DFT results

crystal, space group, functional, result, experimental value
RbSb(BF4)F3, P21, r²SCAN, mass density 2.98 g/cm^3; energy relative to competing phases 51 meV atom⁻¹; atomization energy per atom 4.46 eV per atom, -
cubic BST50 (BaSrTi2O6), "Fm-3m, No. 225", r²SCAN, mass density 5.60 g/cm^3; energy relative to competing phases 12 meV atom⁻¹; atomization energy per atom 6.44 eV per atom, -
Na3TaO4, C2/m, r²SCAN, mass density 4.56 g/cm^3; energy relative to competing phases 46 meV atom⁻¹; atomization energy per atom 5.29 eV per atom, -
orthorhombic cesium octahydrotriborate (CsB3H8), "Fmm2, No. 42", r²SCAN, mass density 2.01 g/cm^3; atomization energy per atom 3.44 eV per atom, -
tetragonal Al2ZnHf, "P4/mmm, No. 123", r²SCAN, mass density 7.57 g/cm^3; energy relative to competing phases -11 meV atom⁻¹; atomization energy per atom 4.18 eV per atom; density of states at the Fermi energy 0.24 per eV per atom, -
tetragonal HgTl2F2, "I4/mmm, No. 139", optB86b-vdW, mass density 9.20 g/cm^3; energy relative to competing phases 19 meV atom⁻¹, -
cubic Pb3Ba, "Pm-3m, No. 221", r²SCAN, mass density 9.45 g/cm^3; energy relative to competing phases 29 meV atom⁻¹; atomization energy per atom 3.09 eV per atom; density of states at the Fermi energy 0.22 per eV per atom, "Pb3Ba (Mg3In type, R-3m): density 9.62 g/cm³ (single crystal, X-ray density, single-crystal X-ray diffraction)"
monoclinic Cd5Te4Cl2, "C2, No. 5", r²SCAN+rVV10, mass density 5.44 g/cm^3; energy relative to competing phases 20 meV atom⁻¹; atomization energy per atom 2.50 eV per atom, -